Computed values

compound, symmetry, system, method, result
RbSrCO3F, -, "(11-20) slab, thickness t ≈ 8 Å", DFT-PBEsol, unit-cell edge length a 4.761 Å; unit-cell parameter b 9.130 Å; average nearest-neighbor distance 1.836 Å; vertical height h between the lowest and highest atoms 7.390 Å
GeSn7, P-43m, "point defect P_Ge, 1-in-4 replacement", DFT-PBE, "unit-cell edge length a 6.546 Å; doped-site bond distance d_avg, averaged over the 4 nearest neighbours 2.702 Å; per-atom volume change ΔV/V0 -0.078 %"
Ge3Si5, R3m, -, DFT-PBEsol, unit-cell edge length a 3.911 Å; unit-cell parameter c 38.25 Å
TiTaSi4, F222, "point defect Zr_Ti, 1-in-6 replacement", DFT-r2SCAN, "unit-cell edge length a 4.820 Å; unit-cell parameter b 8.333 Å; unit-cell parameter c 8.605 Å; doped-site bond distance d_avg, averaged over the 14 nearest neighbours 2.885 Å; per-atom volume change ΔV/V0 1.416 %"